Calculated properties

- tetragonal Sr3LaSi8 [P-4m2, #115]: r2SCAN meta-GGA permittivity at 633 nm (ε1) -1.2, permittivity at 633 nm (ε2) 14
- tetragonal ScHf2AlC [P4/mmm, #123]: r2SCAN meta-GGA permittivity at 633 nm (ε1) 19, permittivity at 633 nm (ε2) 16
- CaLaRu2Si4 [Pm]: r2SCAN meta-GGA permittivity at 633 nm (ε1) 4.6, permittivity at 633 nm (ε2) 14
- tetragonal MgRh4Zn2In [P4/mmm, #123]: r2SCAN meta-GGA permittivity at 633 nm (ε1) -1.3, permittivity at 633 nm (ε2) 15
- tetragonal Ba2MgGa7 [P-4m2, #115]: r2SCAN meta-GGA permittivity at 633 nm (ε1) 0.55, permittivity at 633 nm (ε2) 29
- monoclinic TiW [P2_1/m, #11]: r2SCAN meta-GGA permittivity at 633 nm (ε1) -1.9, permittivity at 633 nm (ε2) 18
- Ni3Pb2S2 [R-3m]: r2SCAN meta-GGA permittivity at 633 nm (ε1) 5.1, permittivity at 633 nm (ε2) 17
- hexagonal ScZnSi [P6_3/mmc, #194]: r2SCAN meta-GGA permittivity at 633 nm (ε1) 2.7, permittivity at 633 nm (ε2) 20